Calculated properties

Crystal  Symmetry  Case  Functional  Remark  Lowest Γ-point phonon frequency excluding acoustic modes (imaginary reported as negative) [cm⁻¹]
YPd4Ag  F-43m  -  GAM  -  46.57
Al$_5$TaTi$_2$  Pmmm, #47  -  HSE06  -  146.2
In$_4$ScLuS$_8$  C2/m, #12  -  PBEsol  -  45.41
AlNiGe  F$\bar{4}$3m, #216  8 GPa  PET-OMAD-S (machine-learned potential)  -  238.8
Li2CrO2  P-3m1  -  r2SCAN  not the ground state  -130.8
PdKCsC$_2$  P3m1, #156  -  HSE06  -  36.04
Li$_4$Rb$_2$PSb  Pmm2, #25  constrained to the Cs$_2$Li$_4$PSb lattice  PBEsol  -  33.43
Al$_4$CuMo  R$\bar{3}$m, #166  -  PET-MAD-S 1.6 (machine-learned potential)  -  144.9
C11b PdTi$_2$  -  uniaxial [100] strain of -1.5%  PET-OMAD-S (machine-learned potential)  -  156.7
Be$_3$HgTe$_4$  Amm2, #38  -  CHGNet 0.3.0 (machine-learned potential)  -  38.63
Zr$_2$VCN$_2$  Imm2, #44  -  PBEsol  -  166.6
Pd$_5$MnP  P4/mmm, #123  -  PET-OMat-S (machine-learned potential)  -  82.29
CaNi4O8  R-3m  +1% biaxial strain in the (0001) plane  PBEsol  -  138.9
AlCu$_2$BSe$_4$  I$\bar{4}$, #82  -  HSEsol  -  69.05
SbAs3O4F4  P1  -  HSE06+D3(BJ)  -  48.12
InK$_3$Br$_4$  I4/mmm, #139  -  LDA  -  18.09